Calculated properties

SOGGA gives SrCaHf<sub>3</sub>O<sub>8</sub> (Cm) an effective mass of electrons of 1.08 m_0.

DFT-PBEsol predicts that BaPb<sub>4</sub>SnS<sub>6</sub> (C2/m) has an effective mass of electrons of 0.19 m_0.

DFT-PBEsol predicts that ordered Rb<sub>0.5</sub>K<sub>0.5</sub>Sr<sub>0.75</sub>Ca<sub>0.25</sub>Sb (Fmm2) has an effective mass of electrons of 0.22 m_0.

hybrid DFT (HSE06) predicts that InSeO3F (P21/m) has an effective mass of electrons of 0.57 m_0.

rMS-RPBEl predicts that In<sub>2</sub>Al<sub>5</sub>As<sub>7</sub> (I-4m2) has an effective mass of electrons of 0.16 m_0.

DFT-PBEsol predicts that Ag<sub>3</sub>VS<sub>3</sub>Se (R3m) (remark: doubtful) has an effective mass of electrons of 4.08 m_0.

DFT (r2SCAN) gives AlB<sub>4</sub>N<sub>3</sub>P<sub>2</sub> (R3m) an effective mass of electrons of 0.42 m_0.

DFT (LDA) predicts that ScAs<sub>3</sub>Se<sub>6</sub> (R3m) has an effective mass of electrons of 0.16 m_0.

GLLB-SC predicts that Pb<sub>2</sub>SrS<sub>3</sub> (P-3m1) has an effective mass of electrons of 0.30 m_0.

DFT (r2SCAN) gives Mg<sub>4</sub>GeS<sub>2</sub>O<sub>3</sub> (Cm) an effective mass of electrons of 0.47 m_0.

mBJ gives ScCu2GaO4 (P-3m1) an effective mass of electrons of 0.58 m_0.

DFT (r2SCAN) gives CdHg2MgS4 (Cm) an effective mass of electrons of 0.14 m_0.

r2SCAN+D3(BJ)-ATM predicts that Na<sub>3</sub>TaSe<sub>2</sub>S<sub>2</sub> (Fmm2) has an effective mass of electrons of 1.09 m_0.

DFT-PBEsol predicts that zinc hexafluorostannate (P312) has an effective mass of electrons of 0.49 m_0.

AM05 predicts that Ra<sub>3</sub>Sr<sub>2</sub>CaSe<sub>3</sub>Te<sub>3</sub> (Cm) (remark: doubtful) has an effective mass of electrons of 0.39 m_0.

r2SCAN+rVV10 predicts that Al<sub>7</sub>NP<sub>6</sub> (I-4m2) (remark: doubtful) has an effective mass of electrons of 0.42 m_0.